Calculated properties

Within DFT-r2SCAN, tetragonal B$_{2}$CaIrRu (space group I$\bar{4}$m2) is found to have a shear modulus of 60.4 GPa, a Young's modulus of 152 GPa, a Poisson ratio of 0.26, a density of 7.65 g/cm³, a hydrostatic bulk modulus of 94.2 GPa and a universal anisotropy index of 4.3.

Within DFT-r2SCAN, orthorhombic F$_{10}$In$_{3}$Tl (space group Pmma) is found to have a shear modulus of 26.2 GPa, a Young's modulus of 66.8 GPa, a Poisson ratio of 0.27, a density of 5.92 g/cm³, a hydrostatic bulk modulus of 44.5 GPa and a universal anisotropy index of 3.0.

tetragonal Ge$_{3}$Ti$_{4}$W (space group I4/mcm) was studied in DFT-r2SCAN, where its shear modulus equals 87.2 GPa, its Young's modulus equals 222 GPa, its Poisson ratio equals 0.27, its density equals 7.84 g/cm³, its hydrostatic bulk modulus equals 164 GPa and its universal anisotropy index equals 0.69.

LaRuAsO (space group P4/nmm) was studied in DFT-r2SCAN, where its shear modulus equals 50.4 GPa, its Young's modulus equals 130 GPa, its Poisson ratio equals 0.29, its density equals 7.54 g/cm³, its hydrostatic bulk modulus equals 99.7 GPa and its universal anisotropy index equals 0.71.

Within DFT-r2SCAN, Mg3TiPd4 (space group P4/mmm) is found to have a shear modulus of 21.4 GPa, a Young's modulus of 60.0 GPa, a Poisson ratio of 0.40, a density of 7.15 g/cm³, a hydrostatic bulk modulus of 104 GPa and a universal anisotropy index of 33.

SrCa3Ir (space group C2/m) was studied in DFT-r2SCAN, where its shear modulus equals 16.5 GPa, its Young's modulus equals 41.2 GPa, its Poisson ratio equals 0.25, its density equals 3.75 g/cm³, its hydrostatic bulk modulus equals 26.4 GPa and its universal anisotropy index equals 0.30.

trigonal CSeTiZr (space group P$\bar{3}$m1) was studied in DFT-r2SCAN, where its shear modulus equals 118 GPa, its Young's modulus equals 285 GPa, its Poisson ratio equals 0.21, its density equals 6.37 g/cm³, its hydrostatic bulk modulus equals 163 GPa and its universal anisotropy index equals 0.08.

Within DFT-r2SCAN, tetragonal As$_{3}$Ca$_{2}$Pd$_{4}$ (space group I$\bar{4}$m2) is found to have a shear modulus of 24.8 GPa, a Young's modulus of 68.7 GPa, a Poisson ratio of 0.38, a density of 6.83 g/cm³, a hydrostatic bulk modulus of 97.6 GPa and a universal anisotropy index of 0.27.

Sr3FeSbO7 (space group I4mm) was studied in r2SCAN+U, where its shear modulus equals 69.5 GPa, its Young's modulus equals 175 GPa, its Poisson ratio equals 0.26, its density equals 5.58 g/cm³, its hydrostatic bulk modulus equals 116 GPa and its universal anisotropy index equals 0.34.

hexagonal Al$_{3}$AuHf$_{3}$NiPd (space group P$\bar{6}$) was studied in DFT-r2SCAN, where its shear modulus equals 61.2 GPa, its Young's modulus equals 162 GPa, its Poisson ratio equals 0.33, its density equals 10.6 g/cm³, its hydrostatic bulk modulus equals 154 GPa and its universal anisotropy index equals 3.5.

rhombohedral Ge$_{4}$P$_{3}$ (space group R$\bar{3}$m) was studied in r2SCAN+rVV10, where its shear modulus equals 43.5 GPa, its Young's modulus equals 108 GPa, its Poisson ratio equals 0.24, its density equals 5.07 g/cm³, its hydrostatic bulk modulus equals 68.4 GPa and its universal anisotropy index equals 0.52.

orthorhombic As$_{2}$CoMg$_{2}$Rh (space group Ibam) was studied in DFT-r2SCAN, where its shear modulus equals 52.2 GPa, its Young's modulus equals 134 GPa, its Poisson ratio equals 0.28, its density equals 6.15 g/cm³, its hydrostatic bulk modulus equals 100 GPa and its universal anisotropy index equals 0.11.